{"compound": "alpha-aluminium oxide", "space_group": "R-3c", "system": "nearest-neighbor H_i–C_O pair, M_tot = 1 μ_B at q = +2, M_tot = 0 μ_B at q = +1, metastable state at q = +2", "method": "r2SCAN", "remark": "one charge is never the lowest (negative U); this method missed its lab check", "(+2/+1) defect level above the top of the valence band [eV]": 1.14, "(+2/+1) defect level below the bottom of the conduction band [eV]": 6.01}